Computed values

| Crystal | Symmetry | Theory | Result |
|---|---|---|---|
| orthorhombic Ba<sub>2</sub>InGa | Amm2, orthorhombic | r2SCAN meta-GGA | free-carrier plasma energy without interband screening 1.64 eV; smallest eigenvalue of the unscreened plasma frequency tensor 1.30 eV; lowest plasmon frequency 9.21 eV; solar absorptance of an opaque sample 51 %; VLT (10 nm film) 34 %; hyperbolic bandwidth 0.00 eV |
| monoclinic CsYGeSe<sub>3</sub> | P2<sub>1</sub>/m, monoclinic | r2SCAN+rVV10 | 5p-projected electron count per Cs site in the occupied bands 6.0; Cs 5p-band center vs. VBM (occupied states) -8.57 eV; 4d-projected electron count per Y site in the occupied bands 1.8; 4s-projected electron count per Ge site in the occupied bands 1.7; Ge 4s-band center vs. VBM (occupied states) -7.19 eV; 4p-projected electron count per Ge site in the occupied bands 2.1 |